Relaxed structures from a DFT study of Y at the Σ9 (221)[1-10] symmetric tilt grain boundary in fcc Cu

They can include metastable forms and reference structures, such as a clean host or a free molecule. Learned potentials proposed many of the starting structures, and made any amorphous part.

A periodic cell (Cu159Y), relaxed in r2SCAN with the first 24 atoms held:
160
Lattice="5.0567 7.5851 0 -5.0567 7.5851 0 0 0 24.3459" pbc="T T T"
Cu 0 0.867 0.545
Cu -2.528 8.452 0.545
Cu 0 8.452 0.545
Cu 2.528 8.452 0.545
Cu -1.264 2.915 1.049
Cu 1.264 2.915 1.049
Cu -1.264 10.5 1.049
Cu 1.264 10.5 1.049
Cu -2.529 5.087 1.557
Cu 0 5.087 1.557
Cu 2.529 5.087 1.557
Cu 0 12.672 1.557
Cu -3.793 8.88 22.789
Cu -1.264 8.88 22.789
Cu 1.264 8.88 22.789
Cu 3.793 8.88 22.789
Cu -2.529 6.708 23.297
Cu 0 6.707 23.297
Cu 2.529 6.708 23.297
Cu 0 14.293 23.297
Cu -1.264 4.66 23.801
Cu 1.264 4.66 23.801
Cu -1.264 12.245 23.801
Cu 1.264 12.245 23.801
Cu -3.791 7.146 2.202
Cu -1.261 7.146 2.203
Cu 1.268 7.142 2.201
Cu 3.794 7.142 2.201
Cu 0.006 1.68 2.846
Cu -2.523 9.267 2.849
Cu 0.007 9.266 2.846
Cu 2.535 9.263 2.84
Cu -1.256 3.816 3.364
Cu 1.272 3.817 3.378
Cu -1.259 11.401 3.378
Cu 1.269 11.4 3.364
Cu -2.521 5.913 3.955
Cu 0.012 5.911 3.967
Cu 2.536 5.909 3.978
Cu 0.003 13.496 3.967
Cu -3.784 8.009 4.594
Cu -1.251 8.01 4.594
Cu 1.279 8.004 4.591
Cu 3.8 8.003 4.591
Cu 0.014 2.546 5.168
Cu -2.516 10.132 5.18
Cu 0.011 10.132 5.168
Cu 2.542 10.13 5.151
Cu -1.248 4.654 5.72
Cu 1.275 12.24 5.719
Cu 1.282 4.654 5.762
Cu -1.256 12.239 5.762
Cu -2.513 6.758 6.333
Cu 0.025 6.759 6.35
Cu 2.545 6.753 6.38
Cu 0.006 14.343 6.351
Cu 1.29 8.863 6.94
Cu 3.802 8.862 6.942
Cu -3.776 8.861 6.96
Cu -1.248 8.862 6.96
Cu 0.022 3.385 7.516
Cu 0.013 10.97 7.517
Cu 2.546 10.98 7.486
Cu -2.511 10.966 7.557
Cu -1.232 5.497 8.059
Cu -1.246 13.092 8.149
Cu 1.273 13.081 8.06
Cu 1.287 5.507 8.15
Cu -0.008 0.043 8.722
Cu -2.504 7.588 8.73
Cu 0.056 7.632 8.718
Cu 2.552 7.6 8.779
Cu -1.253 2.151 9.286
Cu 1.301 9.736 9.285
Cu 1.295 2.089 9.357
Cu -1.248 9.673 9.359
Cu -2.504 4.278 9.803
Cu 0.041 4.225 9.856
Cu 2.555 4.243 9.908
Cu 0.01 11.81 9.855
Cu -3.902 6.324 10.37
Cu -1.096 6.329 10.363
Cu 1.322 6.297 10.606
Cu 3.792 6.298 10.606
Cu -0.099 0.908 11.136
Cu 0.157 8.49 11.137
Cu 2.558 8.521 11.134
Cu -1.256 3.041 11.606
Cu 1.256 3.074 11.618
Cu 1.313 10.626 11.605
Cu -1.199 10.657 11.62
Y -2.501 8.204 11.876
Cu -2.491 5.345 11.98
Cu -0.112 6.605 12.68
Cu 2.553 6.73 12.702
Cu 0.164 14.196 12.682
Cu 1.339 4.693 13.307
Cu -1.28 12.279 13.306
Cu -1.05 4.457 13.504
Cu 1.112 12.051 13.496
Cu 0.086 2.315 13.663
Cu -0.031 9.913 13.674
Cu 2.555 9.982 13.729
Cu -2.502 10.151 13.853
Cu 1.262 7.946 14.384
Cu 3.842 7.943 14.387
Cu -3.746 7.946 14.48
Cu -1.258 7.949 14.478
Cu -2.502 5.849 14.97
Cu 0.026 5.895 15.102
Cu 2.551 5.9 15.085
Cu 0.022 13.478 15.102
Cu 1.245 3.752 15.607
Cu -1.208 11.34 15.611
Cu -1.258 3.681 15.693
Cu 1.296 11.266 15.689
Cu 0.016 1.627 16.19
Cu 0.022 9.214 16.193
Cu 2.548 9.176 16.17
Cu -2.509 9.251 16.209
Cu -3.76 7.129 16.836
Cu -1.262 7.129 16.835
Cu 1.276 7.139 16.839
Cu 3.816 7.137 16.84
Cu -2.513 5.02 17.393
Cu 0.008 5.016 17.419
Cu 2.543 5.01 17.395
Cu 0.024 12.602 17.421
Cu -1.258 2.885 18.002
Cu 1.271 2.907 17.974
Cu -1.242 10.493 17.977
Cu 1.286 10.471 18.001
Cu 0.017 0.818 18.6
Cu -2.516 8.412 18.599
Cu 0.009 8.403 18.6
Cu 2.542 8.398 18.606
Cu -3.776 6.304 19.188
Cu -1.257 6.304 19.187
Cu 1.276 6.298 19.182
Cu 3.804 6.298 19.182
Cu 2.538 4.173 19.746
Cu -2.518 4.181 19.75
Cu 0.008 4.174 19.754
Cu 0.012 11.76 19.755
Cu -1.257 2.087 20.384
Cu 1.272 2.091 20.376
Cu -1.257 9.675 20.376
Cu 1.272 9.672 20.384
Cu -5.05 7.585 20.975
Cu -2.522 7.591 20.978
Cu 0.006 7.585 20.975
Cu 2.535 7.583 20.977
Cu -1.259 5.455 21.502
Cu 1.27 5.453 21.498
Cu -1.259 13.037 21.498
Cu 1.269 13.041 21.503
Cu 0.003 3.341 22.145
Cu -2.526 10.926 22.144
Cu 0.002 10.925 22.146
Cu 2.531 10.928 22.142

A periodic cell (Cu159Y), relaxed in r2SCAN with the first 24 atoms held:
160
Lattice="5.0567 7.5851 0 -5.0567 7.5851 0 0 0 24.3459" pbc="T T T"
Cu 0 0.867 0.545
Cu -2.528 8.452 0.545
Cu 0 8.452 0.545
Cu 2.528 8.452 0.545
Cu -1.264 2.915 1.049
Cu 1.264 2.915 1.049
Cu -1.264 10.5 1.049
Cu 1.264 10.5 1.049
Cu -2.529 5.087 1.557
Cu 0 5.087 1.557
Cu 2.529 5.087 1.557
Cu 0 12.672 1.557
Cu -3.793 8.88 22.789
Cu -1.264 8.88 22.789
Cu 1.264 8.88 22.789
Cu 3.793 8.88 22.789
Cu -2.529 6.708 23.297
Cu 0 6.707 23.297
Cu 2.529 6.708 23.297
Cu 0 14.293 23.297
Cu -1.264 4.66 23.801
Cu 1.264 4.66 23.801
Cu -1.264 12.245 23.801
Cu 1.264 12.245 23.801
Cu -3.808 7.133 2.197
Cu -1.28 7.13 2.19
Cu 1.248 7.136 2.203
Cu 3.777 7.138 2.206
Cu -0.027 1.657 2.848
Cu -2.554 9.243 2.836
Cu -0.021 9.241 2.837
Cu 2.504 9.244 2.856
Cu -1.302 3.785 3.377
Cu 1.226 3.793 3.359
Cu -1.299 11.377 3.355
Cu 1.235 11.372 3.372
Cu -2.573 5.882 3.961
Cu -0.048 5.885 3.957
Cu 2.482 5.891 3.96
Cu -0.043 13.471 3.961
Cu -3.847 7.966 4.591
Cu -1.318 7.965 4.573
Cu 1.216 7.971 4.61
Cu 3.734 7.968 4.618
Cu -2.598 10.085 5.14
Cu -0.06 10.075 5.138
Cu -0.068 2.488 5.168
Cu 2.467 10.073 5.199
Cu -1.342 4.612 5.738
Cu 1.182 4.607 5.704
Cu -1.34 12.193 5.698
Cu 1.197 12.197 5.729
Cu -0.083 6.714 6.344
Cu -2.604 6.713 6.354
Cu 2.436 6.694 6.389
Cu -0.081 14.293 6.359
Cu -1.373 8.809 6.912
Cu -3.882 8.785 6.964
Cu 1.19 8.775 7.016
Cu 3.693 8.75 7.03
Cu -0.098 10.889 7.429
Cu -0.119 3.307 7.476
Cu -2.648 10.91 7.462
Cu 2.424 10.918 7.532
Cu -1.352 13.009 8.04
Cu 1.097 5.403 8.057
Cu -1.376 5.458 8.115
Cu 1.187 13.045 8.091
Cu -0.207 7.562 8.705
Cu -2.637 7.517 8.806
Cu -0.05 15.067 8.81
Cu 1.105 2.046 9.304
Cu -1.372 2.128 9.3
Cu -1.434 9.664 9.253
Cu 1.115 9.738 9.329
Y 2.345 7.326 9.648
Cu -0.102 11.771 9.668
Cu -0.148 4.173 9.806
Cu 2.405 4.187 9.753
Cu -2.616 4.246 9.871
Cu -3.791 6.23 10.646
Cu -1.218 6.273 10.625
Cu -0.253 8.562 11.078
Cu -1.085 13.241 11.102
Cu -0.355 0.79 11.169
Cu -2.775 8.491 11.155
Cu 1.117 5.481 11.275
Cu -1.471 2.96 11.613
Cu 1.056 2.979 11.608
Cu -1.494 10.664 11.562
Cu 0.973 10.86 11.566
Cu 1.955 8.779 12.107
Cu 2.742 6.694 12.791
Cu -2.294 6.819 12.751
Cu 0.197 6.976 12.785
Cu 0.256 14.367 12.803
Cu -0.925 4.752 13.126
Cu -0.953 12.21 13.331
Cu 1.573 12.327 13.275
Cu 1.572 4.592 13.402
Cu -2.389 10.016 13.731
Cu 0.156 10.025 13.703
Cu 0.127 2.517 13.781
Cu 2.704 10.223 13.874
Cu 3.951 8.07 14.426
Cu -3.629 8.047 14.474
Cu -1.104 8.051 14.51
Cu 1.476 8.066 14.505
Cu -2.332 5.933 15.063
Cu 0.196 5.934 15.055
Cu 2.726 5.917 15.116
Cu 0.175 13.522 15.093
Cu -1.101 3.836 15.595
Cu 1.411 3.765 15.649
Cu -1.135 11.338 15.595
Cu 1.379 11.394 15.599
Cu 0.13 1.705 16.212
Cu -2.396 9.277 16.232
Cu 0.146 9.293 16.22
Cu 2.677 9.317 16.236
Cu -3.66 7.187 16.841
Cu -1.126 7.181 16.845
Cu 1.399 7.194 16.845
Cu 3.923 7.205 16.836
Cu -2.419 5.062 17.394
Cu 0.12 5.069 17.404
Cu 2.644 5.056 17.418
Cu 0.1 12.645 17.401
Cu 1.367 2.948 18.003
Cu -1.154 2.967 17.986
Cu -1.162 10.535 17.989
Cu 1.365 10.547 17.988
Cu 0.093 0.866 18.606
Cu -2.434 8.443 18.613
Cu 0.094 8.45 18.609
Cu 2.622 8.456 18.609
Cu -3.715 6.335 19.181
Cu -1.183 6.334 19.184
Cu 1.346 6.341 19.187
Cu 3.871 6.342 19.182
Cu -2.461 4.21 19.751
Cu 0.07 4.213 19.757
Cu 2.597 4.209 19.761
Cu 0.066 11.794 19.753
Cu -1.208 2.12 20.379
Cu 1.319 2.115 20.386
Cu -1.21 9.702 20.383
Cu 1.319 9.704 20.381
Cu -5.013 7.607 20.976
Cu -2.485 7.604 20.978
Cu 0.044 7.607 20.978
Cu 2.574 7.611 20.979
Cu -1.23 5.469 21.501
Cu 1.3 5.473 21.503
Cu -1.229 13.058 21.501
Cu 1.299 13.055 21.5
Cu 0.019 3.35 22.148
Cu -2.509 10.936 22.15
Cu 0.019 10.936 22.147
Cu 2.547 10.935 22.146

A periodic cell (Cu160Y), relaxed in r2SCAN with the first 24 atoms held:
161
Lattice="5.0567 7.5851 0 -5.0567 7.5851 0 0 0 24.3459" pbc="T T T"
Cu 0 0.867 0.545
Cu -2.528 8.452 0.545
Cu 0 8.452 0.545
Cu 2.528 8.452 0.545
Cu -1.264 2.915 1.049
Cu 1.264 2.915 1.049
Cu -1.264 10.5 1.049
Cu 1.264 10.5 1.049
Cu -2.529 5.087 1.557
Cu 0 5.087 1.557
Cu 2.529 5.087 1.557
Cu 0 12.672 1.557
Cu -3.793 8.88 22.789
Cu -1.264 8.88 22.789
Cu 1.264 8.88 22.789
Cu 3.793 8.88 22.789
Cu -2.529 6.708 23.297
Cu 0 6.707 23.297
Cu 2.529 6.708 23.297
Cu 0 14.293 23.297
Cu -1.264 4.66 23.801
Cu 1.264 4.66 23.801
Cu -1.264 12.245 23.801
Cu 1.264 12.245 23.801
Cu -3.808 7.128 2.189
Cu -1.283 7.124 2.166
Cu 1.248 7.133 2.183
Cu 3.778 7.133 2.189
Cu -0.026 1.652 2.839
Cu -2.56 9.238 2.814
Cu -0.028 9.242 2.821
Cu 2.503 9.239 2.839
Cu 1.222 3.79 3.346
Cu -1.298 11.375 3.341
Cu -1.302 3.777 3.367
Cu 1.233 11.367 3.361
Cu -0.058 5.876 3.927
Cu 2.479 5.881 3.93
Cu -0.041 13.463 3.947
Cu -2.576 5.869 3.951
Cu -1.33 7.942 4.523
Cu -3.843 7.952 4.579
Cu 1.195 7.964 4.565
Cu 3.74 7.96 4.585
Cu -2.602 10.081 5.084
Cu -0.065 10.078 5.114
Cu -0.061 2.484 5.15
Cu 2.467 10.057 5.16
Cu -1.354 4.591 5.724
Cu 1.156 4.631 5.682
Cu -1.336 12.199 5.679
Cu 1.2 12.179 5.717
Cu -0.114 6.685 6.308
Cu 2.418 6.695 6.288
Cu -0.083 14.273 6.338
Cu -2.623 6.674 6.363
Cu -1.379 8.762 6.792
Cu -3.864 8.758 6.934
Cu 1.144 8.787 6.936
Cu 3.738 8.784 6.976
Cu -2.686 10.947 7.328
Cu -0.081 10.906 7.417
Cu -0.113 3.307 7.456
Cu 2.442 10.824 7.487
Cu 3.619 5.455 8.034
Cu -1.425 5.406 8.112
Cu 1.053 5.488 8.116
Cu 1.124 12.986 8.095
Cu 2.424 7.52 8.595
Cu -0.235 7.542 8.677
Cu 4.973 7.462 8.759
Cu -2.672 7.448 8.905
Cu -1.486 9.662 8.948
Cu 1.095 1.997 9.217
Cu 1.025 9.549 9.446
Cu 2.24 4.07 9.596
Cu 3.597 9.367 9.645
Cu -0.298 3.939 9.746
Cu 2.308 11.578 9.707
Cu -0.339 11.712 9.697
Cu 3.684 6.365 10.502
Cu -1.283 6.041 10.609
Cu 1.21 7.333 10.566
Cu -3.853 5.8 10.662
Cu -3.954 8.065 11.038
Cu 0.955 5.19 11.282
Y -1.252 8.966 11.488
Cu 0.995 2.814 11.631
Cu 0.724 11.089 11.649
Cu -1.731 3.316 11.688
Cu -1.874 11.747 11.67
Cu 4.113 8.675 12.073
Cu 1.685 8.952 12.152
Cu -2.442 6.712 12.66
Cu 2.66 6.669 12.693
Cu 0.124 14.183 12.717
Cu 0.153 6.877 12.764
Cu -0.954 4.791 13.321
Cu 1.603 12.256 13.429
Cu 1.52 4.631 13.478
Cu -0.882 12.214 13.603
Cu 0.138 2.563 13.87
Cu 0.205 10.08 13.887
Cu -2.367 10.161 13.86
Cu 2.753 10.151 13.945
Cu -3.642 8.071 14.346
Cu -1.135 8.058 14.449
Cu 1.454 8.034 14.495
Cu 3.955 7.999 14.456
Cu 2.727 5.933 15.15
Cu -2.328 5.991 15.106
Cu 0.196 5.971 15.133
Cu 0.233 13.574 15.17
Cu 1.396 3.8 15.726
Cu -1.113 3.854 15.665
Cu 1.405 11.401 15.701
Cu -1.123 11.351 15.771
Cu 0.129 1.696 16.224
Cu -2.406 9.269 16.23
Cu 0.14 9.268 16.261
Cu 2.673 9.29 16.265
Cu -3.648 7.226 16.865
Cu -1.123 7.203 16.874
Cu 1.409 7.2 16.879
Cu 3.929 7.207 16.875
Cu -2.411 5.095 17.441
Cu 0.115 5.086 17.46
Cu 2.644 5.072 17.472
Cu 0.117 12.669 17.468
Cu 1.367 2.945 18.028
Cu -1.158 2.968 18.01
Cu 1.365 10.545 18.024
Cu -1.166 10.521 18.052
Cu 0.095 0.873 18.63
Cu -2.43 8.45 18.636
Cu 0.1 8.447 18.642
Cu 2.626 8.458 18.64
Cu -1.18 6.346 19.219
Cu 1.351 6.346 19.218
Cu -3.71 6.352 19.209
Cu 3.875 6.35 19.216
Cu -2.461 4.216 19.772
Cu 0.07 4.211 19.779
Cu 2.596 4.208 19.79
Cu 0.065 11.796 19.786
Cu -1.207 2.124 20.397
Cu 1.322 2.118 20.404
Cu -1.207 9.7 20.414
Cu 1.32 9.707 20.401
Cu -5.011 7.612 20.993
Cu -2.483 7.607 20.994
Cu 0.047 7.608 20.997
Cu 2.575 7.613 20.996
Cu -1.229 5.469 21.514
Cu 1.299 5.472 21.517
Cu -1.229 13.059 21.516
Cu 1.299 13.057 21.512
Cu 0.019 3.349 22.161
Cu -2.509 10.934 22.168
Cu 0.02 10.936 22.166
Cu 2.547 10.935 22.159

A periodic cell (Cu159Y), relaxed in r2SCAN with the first 24 atoms held:
160
Lattice="5.0567 7.5851 0 -5.0567 7.5851 0 0 0 24.3459" pbc="T T T"
Cu 0 0.867 0.545
Cu -2.528 8.452 0.545
Cu 0 8.452 0.545
Cu 2.528 8.452 0.545
Cu -1.264 2.915 1.049
Cu 1.264 2.915 1.049
Cu -1.264 10.5 1.049
Cu 1.264 10.5 1.049
Cu -2.529 5.087 1.557
Cu 0 5.087 1.557
Cu 2.529 5.087 1.557
Cu 0 12.672 1.557
Cu -3.793 8.88 22.789
Cu -1.264 8.88 22.789
Cu 1.264 8.88 22.789
Cu 3.793 8.88 22.789
Cu -2.529 6.708 23.297
Cu 0 6.707 23.297
Cu 2.529 6.708 23.297
Cu 0 14.293 23.297
Cu -1.264 4.66 23.801
Cu 1.264 4.66 23.801
Cu -1.264 12.245 23.801
Cu 1.264 12.245 23.801
Cu -3.789 7.13 2.201
Cu -1.26 7.126 2.198
Cu 1.267 7.13 2.202
Cu 3.796 7.134 2.203
Cu -2.521 9.236 2.838
Cu 0.008 9.236 2.839
Cu 0.007 1.658 2.851
Cu 2.536 9.244 2.851
Cu -1.257 11.37 3.346
Cu -1.257 3.783 3.381
Cu 1.27 3.785 3.372
Cu 1.273 11.37 3.372
Cu -2.518 5.87 3.971
Cu 0.007 5.869 3.97
Cu 2.535 5.875 3.962
Cu 0.011 13.461 3.962
Cu -1.252 7.945 4.588
Cu -3.779 7.955 4.592
Cu 1.276 7.954 4.593
Cu 3.805 7.963 4.6
Cu -2.511 10.071 5.137
Cu 0.01 10.069 5.137
Cu 0.013 2.496 5.18
Cu 2.543 10.082 5.18
Cu 1.276 4.6 5.748
Cu -1.249 12.173 5.693
Cu 1.282 12.185 5.749
Cu -1.248 4.598 5.764
Cu -2.512 6.675 6.373
Cu 0.021 6.675 6.374
Cu 2.547 6.682 6.357
Cu 0.018 14.268 6.356
Cu -3.77 8.778 6.932
Cu -1.244 8.761 6.932
Cu 1.282 8.778 6.934
Cu 3.812 8.793 6.963
Cu -2.513 10.868 7.447
Cu 0.024 10.868 7.447
Cu 0.02 3.329 7.542
Cu 2.548 10.914 7.542
Cu -1.238 12.942 8.054
Cu -1.239 5.427 8.164
Cu 1.295 5.434 8.165
Cu 1.283 13.02 8.165
Cu 2.559 7.494 8.741
Cu 0.023 15.081 8.741
Cu -2.497 7.505 8.763
Cu 0.022 7.505 8.765
Cu -1.237 2.039 9.32
Cu 1.245 1.985 9.267
Cu -1.237 9.603 9.258
Cu 1.339 9.568 9.269
Cu 2.455 3.989 9.748
Cu 0.133 11.575 9.748
Cu -2.475 4.184 9.931
Cu 0.005 4.186 9.932
Cu -3.642 6.267 10.644
Cu -1.236 6.259 10.644
Cu 1.169 6.273 10.647
Y 3.818 5.945 10.818
Cu 0.072 0.884 11.142
Cu -2.476 8.49 11.112
Cu 0.016 8.492 11.116
Cu 2.523 8.473 11.147
Cu -1.23 2.906 11.641
Cu 1.307 2.964 11.621
Cu -1.233 10.598 11.616
Cu 1.286 10.553 11.621
Cu -2.48 6.805 12.765
Cu -0.003 6.804 12.765
Cu 2.461 6.876 12.903
Cu 0.115 14.463 12.903
Cu -1.239 4.705 13.202
Cu 1.305 4.736 13.201
Cu 1.272 12.323 13.201
Cu -1.238 12.31 13.384
Cu 0.039 2.541 13.739
Cu -2.494 10.144 13.742
Cu 0.019 10.142 13.741
Cu 2.543 10.126 13.739
Cu -1.241 8.1 14.45
Cu -3.722 8.127 14.51
Cu 1.241 8.127 14.509
Cu 3.815 8.106 14.489
Cu -2.505 5.948 15.048
Cu 0.018 5.947 15.048
Cu 2.537 5.957 15.119
Cu 0.032 13.544 15.12
Cu -1.244 3.812 15.556
Cu 1.286 3.816 15.566
Cu -1.244 11.39 15.645
Cu 1.281 11.4 15.564
Cu 0.021 1.743 16.218
Cu -2.497 9.333 16.232
Cu 0.007 9.332 16.231
Cu 2.546 9.328 16.218
Cu -3.769 7.218 16.841
Cu -1.248 7.21 16.822
Cu 1.273 7.217 16.841
Cu 3.808 7.22 16.851
Cu -2.512 5.076 17.376
Cu 0.015 5.076 17.376
Cu 2.541 5.078 17.41
Cu 0.017 12.664 17.411
Cu -1.25 2.981 17.975
Cu 1.279 2.979 17.981
Cu -1.25 10.56 18.017
Cu 1.278 10.564 17.981
Cu 0.013 0.885 18.607
Cu -2.515 8.466 18.606
Cu 0.011 8.465 18.605
Cu 2.54 8.471 18.607
Cu -1.253 6.347 19.168
Cu -3.78 6.351 19.177
Cu 1.273 6.35 19.177
Cu 3.803 6.355 19.188
Cu -2.518 4.224 19.744
Cu 0.01 4.224 19.745
Cu 2.536 4.224 19.759
Cu 0.012 11.81 19.759
Cu -1.257 2.131 20.376
Cu 1.272 2.129 20.378
Cu -1.257 9.709 20.388
Cu 1.271 9.714 20.379
Cu 0.007 0.033 20.976
Cu -2.523 7.613 20.972
Cu 0.005 7.613 20.972
Cu 2.534 7.618 20.976
Cu -1.259 5.476 21.496
Cu 1.268 5.479 21.5
Cu -1.259 13.063 21.503
Cu 1.271 13.064 21.5
Cu 0.003 3.354 22.144
Cu -2.526 10.939 22.146
Cu 0.003 10.94 22.146
Cu 2.531 10.94 22.144

A periodic cell (Cu159Y), relaxed in r2SCAN with the first 24 atoms held:
160
Lattice="5.0567 7.5851 0 -5.0567 7.5851 0 0 0 24.3459" pbc="T T T"
Cu 0 0.867 0.545
Cu -2.528 8.452 0.545
Cu 0 8.452 0.545
Cu 2.528 8.452 0.545
Cu -1.264 2.915 1.049
Cu 1.264 2.915 1.049
Cu -1.264 10.5 1.049
Cu 1.264 10.5 1.049
Cu -2.529 5.087 1.557
Cu 0 5.087 1.557
Cu 2.529 5.087 1.557
Cu 0 12.672 1.557
Cu -3.793 8.88 22.789
Cu -1.264 8.88 22.789
Cu 1.264 8.88 22.789
Cu 3.793 8.88 22.789
Cu -2.529 6.708 23.297
Cu 0 6.707 23.297
Cu 2.529 6.708 23.297
Cu 0 14.293 23.297
Cu -1.264 4.66 23.801
Cu 1.264 4.66 23.801
Cu -1.264 12.245 23.801
Cu 1.264 12.245 23.801
Cu -3.79 7.135 2.206
Cu -1.261 7.136 2.207
Cu 1.268 7.135 2.207
Cu 3.795 7.134 2.206
Cu 0.005 1.665 2.849
Cu -2.522 9.254 2.841
Cu 0.007 9.25 2.85
Cu 2.535 9.249 2.851
Cu -1.258 3.796 3.375
Cu 1.27 3.797 3.376
Cu -1.256 11.382 3.377
Cu 1.272 11.381 3.376
Cu -2.521 5.882 3.973
Cu 0.008 5.883 3.973
Cu 2.537 5.883 3.977
Cu 0.008 13.468 3.972
Cu -3.777 7.981 4.591
Cu -1.258 7.98 4.593
Cu 1.277 7.974 4.6
Cu 3.803 7.973 4.6
Cu 0.012 2.518 5.174
Cu -2.515 10.107 5.165
Cu 0.014 10.102 5.175
Cu 2.542 10.1 5.175
Cu -1.249 4.611 5.759
Cu 1.28 4.614 5.762
Cu -1.252 12.2 5.762
Cu 1.277 12.196 5.76
Cu 0.006 6.705 6.348
Cu 0.027 14.289 6.347
Cu -2.512 6.698 6.361
Cu 2.545 6.699 6.376
Cu -3.769 8.821 6.936
Cu -1.251 8.821 6.937
Cu 1.282 8.815 6.949
Cu 3.812 8.816 6.947
Cu 0.027 3.347 7.546
Cu 0.013 10.932 7.547
Cu 2.548 10.926 7.541
Cu -2.508 10.927 7.56
Cu -1.253 5.427 8.158
Cu 1.267 5.436 8.154
Cu -1.223 13.02 8.154
Cu 1.297 13.011 8.158
Cu -5.014 7.526 8.682
Cu -2.507 7.517 8.704
Cu 0.002 7.526 8.686
Cu 2.552 7.534 8.739
Cu 1.251 2.047 9.294
Cu -1.255 2.062 9.301
Cu -1.201 9.632 9.293
Cu 1.305 9.648 9.301
Cu -0.072 4.168 9.948
Cu -2.502 4.158 9.972
Cu 0.123 11.749 9.951
Y 2.554 4.226 10.449
Cu 1.197 6.439 10.519
Cu 3.913 6.437 10.516
Cu -3.747 6.225 10.593
Cu -1.254 6.226 10.593
Cu 0.025 0.814 11.028
Cu -2.494 8.356 10.98
Cu 0.042 8.405 11.031
Cu 2.562 8.446 11.15
Cu -1.214 2.86 11.683
Cu 1.279 10.448 11.683
Cu 1.234 2.526 11.944
Cu -1.173 10.119 11.94
Cu 2.546 6.6 12.646
Cu -2.512 6.742 12.709
Cu 0.022 6.697 12.696
Cu 0.012 14.28 12.696
Cu 1.248 4.602 13.236
Cu -1.265 4.677 13.227
Cu -1.21 12.188 13.241
Cu 1.3 12.261 13.231
Cu 2.552 10.101 13.78
Cu -0.052 2.549 13.917
Cu 0.099 10.131 13.919
Cu -2.503 10.15 13.941
Cu -1.231 8.05 14.389
Cu 1.298 8.007 14.365
Cu 3.796 8.008 14.365
Cu -3.79 8.051 14.387
Cu -2.512 5.949 15.034
Cu 0.012 5.921 15.035
Cu 2.544 5.896 15.014
Cu 0.021 13.508 15.037
Cu -1.267 3.825 15.622
Cu 1.302 11.412 15.624
Cu 1.266 3.81 15.655
Cu -1.231 11.396 15.657
Cu 0.008 1.68 16.212
Cu -2.514 9.264 16.222
Cu 0.021 9.264 16.213
Cu 2.542 9.274 16.166
Cu -3.781 7.184 16.809
Cu -1.251 7.183 16.808
Cu 1.28 7.178 16.789
Cu 3.801 7.178 16.788
Cu -2.515 5.081 17.401
Cu 0.008 5.074 17.402
Cu 2.541 5.073 17.397
Cu 0.019 12.66 17.404
Cu 1.274 2.948 17.992
Cu -1.256 2.952 17.97
Cu -1.251 10.533 17.993
Cu 1.279 10.537 17.971
Cu 0.006 0.854 18.588
Cu -2.519 8.44 18.598
Cu 0.011 8.439 18.589
Cu 2.537 8.442 18.574
Cu -3.783 6.342 19.18
Cu -1.254 6.342 19.179
Cu 1.274 6.342 19.17
Cu 3.802 6.342 19.17
Cu -2.52 4.209 19.744
Cu 0.006 4.21 19.746
Cu 2.536 4.212 19.747
Cu 0.009 11.795 19.747
Cu -1.261 2.114 20.364
Cu 1.268 2.113 20.375
Cu -1.258 9.698 20.375
Cu 1.27 9.698 20.364
Cu 0.003 0.023 20.972
Cu -2.523 7.608 20.975
Cu 0.007 7.608 20.973
Cu 2.534 7.608 20.967
Cu -1.261 5.47 21.497
Cu 1.268 5.473 21.496
Cu -1.26 13.057 21.496
Cu 1.268 13.056 21.497
Cu 0.001 3.35 22.138
Cu -2.527 10.936 22.139
Cu 0.002 10.935 22.138
Cu 2.529 10.934 22.138
